DFT results

formula	system	method	remark	shift of the onset of the O K-edge absorption (relative to the same atom without the defect) [eV]	shift of the centroid of the O K-edge absorption (relative to the same atom without the defect) [eV]
amorphous InGaZnO4	O atom (neighbours Ga at 1.87 Å (which has 4 O), Ga at 1.90 Å (4 O), In at 2.13 Å (5 O); 2.42 Å from the defect) at an O vacancy (charge +2; the missing O was bonded to 3 In and 1 Ga; nearest metals In at 2.2 Å, Ga at 2.4 Å, In at 2.4 Å, In at 2.6 Å and Ga at 3.4 Å)	r2SCAN with half a core hole	such values missed their lab check; a learned potential made the glass	0.10	-0.38